| crystal | system | method | remark | core-level Mo 3d5/2 binding energy (from the Fermi level, calibrated to one measured line) [eV] | core-level Mo 3d5/2 binding-energy shift (relative to the substrate's own line) [eV] |
|---|---|---|---|---|---|
| bare Mo(110) slab | surface Mo atom (bonded to H and 10 Mo; level with the adsorbate-free surface's top heavy atom; one of 2 alike) beside the adsorbed product of the step EtSH → SEt* + H* (EtSH dissociates at a bond to H), surface concentration Γ = 0.89 nm⁻² | PBEsol ΔSCF on r²SCAN+rVV10 geometries | its lab check passed, but had no case like this; the product may have lower forms | 227.72 | -0.17 |